Within RPBE, Ge diffusion along the Σ9 (221)[1-10] symmetric tilt grain boundary in fcc Au (remark: the same calculation in r2SCAN missed its lab check) is found to have a segregation energy from its most stable site in bulk Au (negative if bound) of -0.24 eV.